Simulation summary

Yttrium incorporated on the hafnium sublattice in Co2HfSi2 in I4/mmm (on 1 of 5 sublattice sites) was studied in OFR2 (remark: doubtful: it includes the strain energy of another functional's geometry), where its energy of substitution equals -0.26 eV.
Within TASK, Ga4Ge4TeS3 in Pm is found to have a hole effective mass (harmonic mean over directions) of 0.214 m₀.